With r2SCAN meta-GGA, we obtain for Ga5AlP4As2 (space group P3m1) an electron effective mass of 0.25 m_e.